Task: estimate the r2SCAN+rVV10 result for B3-type GaN with cation-site occupancies of 4.17% Mg and 2.08% Nb (stress-free, Ga$_{45}$Mg$_{2}$NbN$_{48}$ SQS supercell, one configuration).
Answer: V per cation 22.87 Å³

Task: estimate the DD-r2SCAN result for $\mathrm{Li_{Zn}}$-$\mathrm{Li_{Zn}}$ in InGaZnO$_{4}$ (IGZO) in P2/m (cation-ordered structure, lowest-energy configuration for each charge state) (remark: the pair may not be bound; not checked against measurements).
Answer: (2-/-) CTL above the VBM 1.91 eV, shift per unit pressure of the (-1/-2) defect level measured from the valence band edge, E$_{T}$ − E$_{V}$ -12 meV/GPa and ∂(E$_{CBM}$ − ε(-1/-2))/∂P 35 meV/GPa

Task: estimate the rev-vdW-DF2 result for the band of the O-H stretch of weakly hydrogen-bonded OH bonded to Si (the higher in wavenumber of 2 such; one mode per cell) at the reacting site before the step Hf-O-H* + HfCl4 → Hf-O-HfCl3* + HCl (earlier: HfCl4 binds at O-H and loses Cl as HCl, then H2O replaces the grafted group's Cl with OH, releasing HCl (three times)) on α-cristobalite SiO$_{2}$(101) surface with 4.9 single silanol groups per nm² (cell area 1.6 nm²) (remark: not checked against measurements).
Answer: surface-normal component of the infrared intensity per cell 14 km/mol

Task: estimate the r2SCAN+rVV10 result for an unsupported 5-cation-layer (111) slab cleaved from ferroelectric o-ZrO$_{2}$ (Pca21) (polar along c, each face carrying 1 H$_{2}$O per 46 Å² cell, with 1 H⁺ fewer on the positive face and 1 more on the negative face) (remark: not checked against measurements).
Answer: average cation Bader charge in cation layer 1 (counted from the positive polar surface) 2.66 e, average cation Bader charge in cation layer 2 (counted from the positive polar surface) 2.68 e, average cation Bader charge in cation layer 3 (counted from the positive polar surface) 2.68 e, average cation Bader charge in cation layer 4 (counted from the positive polar surface) 2.68 e and average cation Bader charge in cation layer 5 (counted from the positive polar surface) 2.67 e

Q: What does rev-vdW-DF2 give for an ordered monolayer of the phosphonic acid C12H27O3P (R-PO(OH)2 → RPO3H* + H*, R = dodecyl, H* on a surface anion) on unmodified HfO$_{2}$(001) in the monoclinic phase (remark: this kind of calculation missed its lab check; at one density or more, includes a rearrangement of the surface; at one density or more, protons moved, so the layer isn't quite the equation's product)?
A: The energetically most favourable coverage on a per-molecule basis, of 2.53 and 3.79 is 2.53 molecules/nm².

Q: What does optB88-vdW//rev-vdW-DF2 give for the reaction W((CH3)3CN)2(N(CH3)2)2* + O* → W(CH3C(CH2)(CH3)N)((CH3)3CN)(N(CH3)2)2* + OH* on W(110) (remark: this method puts whole depositions too far uphill)?
A: The surface reaction energy ΔE, each adsorbate in its own cell is 0.71 eV.

Q: What does HSE06 on r2SCAN+rVV10 geometries give for Pca2₁ ZrO$_{2}$ with 3.12% Ca on cation sites, compensated by vacancies on 1.56% of O sites (0% biaxial strain relative to the polar phase's (111) plane, lowest-energy orientation for this phase, one Zr$_{31}$CaO$_{63}$ SQS cell) (remark: not checked against measurements)?
A: The energy relative to the polar orthorhombic Pca2_1 film is 0.0 meV per formula unit.

Q: What does r2SCAN+rVV10 give for one Rh atom on free-standing pristine monolayer 1T-ZrS2 (where it lands) (remark: this method missed its lab check)?
A: The magnitude of z relative to the sheet midplane is 2.02 Å.

Q: What does r2SCAN+rVV10//rev-vdW-DF2 give for the reaction SiH3OCH(CH2N(CH3)2)(CH3)* → dmap* + SiH3* on Ni/Si-terminated NiSi(010) (axes b < a < c) (dmap: 1-dimethylamino-2-propoxide) (remark: not checked against measurements; a pose with a barely broken bond is lower)?
A: The surface reaction energy ΔE, each adsorbate in its own cell is -0.86 eV.

Q: What does DFT (r2SCAN) give for $\mathrm{S_{Si}}$-$\mathrm{O_{i}}$ in silicon-I (charge 0, Cs symmetry, atom: the defect's O, with 2 Si as neighbours)?
A: The single-atom spring constant k$_{max}$ along the stiffest direction with all other atoms clamped is 40.4 eV/Å², the intermediate principal value of the onsite force-constant tensor Φ$_{ii}$ (all other atoms clamped) is 5.30 eV/Å² and the self-force constant along the softest principal axis with the rest of the lattice frozen is 1.98 eV/Å².

Q: What does a collision-limit estimate on r2SCAN-D4//PBE0-D3(BJ) with Lindemann falloff give for the gas-phase reaction SiH3N(C(CH3)(NCH3))(CH3) → SiH3NC(CH3)(NCH3) + CH3 (remark: not checked against measurements; a species has a lower, rearranged form)?
A: The log10 of an upper bound on the rate constant in s⁻¹ at 300 °C, in 100 Pa of N$_{2}$ is -8.6.

Q: What does PBEsol ΔSCF on r2SCAN+rVV10 geometries give for a C atom (bonded to 2 H, O and C) of gaseous butanol (BuOH) (molecule in isolation)?
A: The vacuum-referenced C 1s core-level binding energy calibrated against one experimental peak is 292.10 eV and the E$_{B}$(C 1s) − E$_{B}$(C 1s of C bonded to 4 H in gas-phase CH$_{4}$) is 1.26 eV.